Computed values

Calculations on the (100) surface of TbCr4Al8 (space group I4/mmm) (ending in TbAl4 over Al) with DFT (r2SCAN) yield a workfunction of 4.27 eV.

With hybrid DFT (HSE06), we obtain for a substitutionally disordered alloy of CdxMg1−xCN2 (x = 0.733) (space group No. 166) a calculated bandgap of 3.89 eV.

Calculations on the Ti_Sr defect in Ruddlesden–Popper Sr3Ti2O7 (space group No. 139) (site 4e at 0 0 0.18) with r2SCAN with HSE06 band edges (remark: further charges may be stable) yield a zero-phonon line for hole capture in charge state +1 of 3.13 eV, a reorganisation energy λ for hole capture by a centre of charge +1 of 1.15 eV, a ⟨ħω⟩ (h⁺ capture, initial q = +1) of 55 meV, a S (Huang–Rhys, lower bound) for h⁺ capture at q = +1 of 20.8, a classical barrier for nonradiative hole capture in charge state +1 of 0.85 eV and a PL peak position for radiative hole capture by the +1 charge state of 1.98 eV.

With hybrid DFT (HSE06), we obtain for the Ba1 O8 Sr2 V2(0001) surface (space group No. 166) (Sr termination above 3 O, from the bulk band edges) a CBM depth below vacuum of 0.48 eV.

Calculations on the Al_Zn defect in Mg4 Se5 Zn1 (space group No. 160) (in the growth that favours it most) with r2SCAN+rVV10 with HSE06 band edges (remark: further charges may be stable) yield a defect formation energy E^f for a mid-gap Fermi level of -0.40 eV.

Calculations on the Fe1 Ir7(110) surface (space group No. 225) (half a plane of Ir termination above FeIr3) with DFT (r2SCAN) yield an Ir surface-atom displacement along the outward normal, referenced to the slab center of -0.18 Å.

Calculations on the Vac_Cu defect in Cd1 Cu1 Ga1 S3 (space group No. 8) (in the growth that favours it most) with r2SCAN with HSE06 band edges (remark: further charges may be stable) yield a charge-state 0 formation energy (E_F at the VB maximum) of 0.55 eV and a charge-state -1 formation energy (E_F at the VB maximum) of 0.74 eV.

Calculations on a neutral N vacancy in AlTi7N8 (space group Fm-3m) (site 8c at 0.25 0.25 0.25, N-rich) with DFT (r2SCAN) yield an energy of formation with atoms fixed at their unrelaxed positions of 3.24 eV and a change in total magnetic moment of 0.0 Bohr magnetons.